Calculated properties

| compound | symmetry | functional | E<sub>f</sub> [eV per atom] |
|---|---|---|---|
| tetragonal AlTa<sub>4</sub>Ge | I422 | r2SCAN meta-GGA | -0.31 |
| orthorhombic BiSnY | Cmcm | r2SCAN+rVV10 | -0.70 |